Formula & Symmetry & Theory & Result \\
\hline
Li3UN3 & Pm-3m, No. 221 & r²SCAN & mean atoms-in-molecules (AIM) basin volume for Li 3.6 Å3; mean atoms-in-molecules (AIM) basin volume for U 14.8 Å3; mean atoms-in-molecules (AIM) basin volume for N 19.1 Å3 \\
IrPt2Zn8 & Immm & r²SCAN & mean atoms-in-molecules (AIM) basin volume for Ir 20.3 Å3; mean atoms-in-molecules (AIM) basin volume for Pt 20.7 Å3; mean atoms-in-molecules (AIM) basin volume for Zn 12.1 Å3 \\
Rb2TlHgCl5 & Cmcm & r2SCAN+rVV10 & mean atoms-in-molecules (AIM) basin volume for Rb 27.7 Å3; mean atoms-in-molecules (AIM) basin volume for Tl 33.2 Å3; mean atoms-in-molecules (AIM) basin volume for Hg 20.0 Å3; mean atoms-in-molecules (AIM) basin volume for Cl 31.7 Å3 \\
CrPd6Au5 & Immm, No. 71 & r²SCAN & mean atoms-in-molecules (AIM) basin volume for Cr 10.8 Å3; mean atoms-in-molecules (AIM) basin volume for Pd 15.5 Å3; mean atoms-in-molecules (AIM) basin volume for Au 17.5 Å3 \\
ZrVCo & Imma & r²SCAN & mean atoms-in-molecules (AIM) basin volume for Zr 14.5 Å3; mean atoms-in-molecules (AIM) basin volume for V 13.3 Å3; mean atoms-in-molecules (AIM) basin volume for Co 17.0 Å3 \\
Co4NiRh & P-1 & r²SCAN & mean atoms-in-molecules (AIM) basin volume for Co 10.7 Å3; mean atoms-in-molecules (AIM) basin volume for Ni 11.0 Å3; mean atoms-in-molecules (AIM) basin volume for Rh 14.7 Å3 \\
Cu5Au6As & Immm, No. 71 & r²SCAN & mean atoms-in-molecules (AIM) basin volume for Cu 11.1 Å3; mean atoms-in-molecules (AIM) basin volume for Au 18.3 Å3; mean atoms-in-molecules (AIM) basin volume for As 16.7 Å3 \\
Hf3N2 & R3m, No. 160 & r²SCAN & mean atoms-in-molecules (AIM) basin volume for Hf 15.0 Å3; mean atoms-in-molecules (AIM) basin volume for N 11.8 Å3 \\
SrCa2LaS4 & P2/m & r²SCAN & mean atoms-in-molecules (AIM) basin volume for Sr 18.3 Å3; mean atoms-in-molecules (AIM) basin volume for Ca 13.6 Å3; mean atoms-in-molecules (AIM) basin volume for La 22.5 Å3; mean atoms-in-molecules (AIM) basin volume for S 32.4 Å3 \\
SrRh2Al10 & Cmcm, No. 63 & r²SCAN & mean atoms-in-molecules (AIM) basin volume for Sr 17.1 Å3; mean atoms-in-molecules (AIM) basin volume for Rh 33.4 Å3; mean atoms-in-molecules (AIM) basin volume for Al 13.1 Å3 \\
Ca3P14 & P21/c & r²SCAN & mean atoms-in-molecules (AIM) basin volume for Ca 15.2 Å3; mean atoms-in-molecules (AIM) basin volume for P 24.4 Å3 \\
BaMgAuSn2 & I-4m2, No. 119 & r²SCAN & mean atoms-in-molecules (AIM) basin volume for Ba 28.3 Å3; mean atoms-in-molecules (AIM) basin volume for Mg 7.8 Å3; mean atoms-in-molecules (AIM) basin volume for Au 31.0 Å3; mean atoms-in-molecules (AIM) basin volume for Sn 35.1 Å3 \\
HfV5Mo6 & Immm, No. 71 & r²SCAN & mean atoms-in-molecules (AIM) basin volume for Hf 13.6 Å3; mean atoms-in-molecules (AIM) basin volume for V 11.0 Å3; mean atoms-in-molecules (AIM) basin volume for Mo 18.3 Å3 \\
NdRhSi3 & I4mm, No. 107 & r²SCAN & mean atoms-in-molecules (AIM) basin volume for Nd 18.7 Å3; mean atoms-in-molecules (AIM) basin volume for Rh 21.1 Å3; mean atoms-in-molecules (AIM) basin volume for Si 16.0 Å3 \\
Y5AlSi2 & I4/mcm & r²SCAN & mean atoms-in-molecules (AIM) basin volume for Y 19.4 Å3; mean atoms-in-molecules (AIM) basin volume for Al 43.6 Å3; mean atoms-in-molecules (AIM) basin volume for Si 31.4 Å3 \\
Y8Sn5Bi & I-4 & r²SCAN & mean atoms-in-molecules (AIM) basin volume for Y 18.3 Å3; mean atoms-in-molecules (AIM) basin volume for Sn 42.7 Å3; mean atoms-in-molecules (AIM) basin volume for Bi 43.4 Å3 \\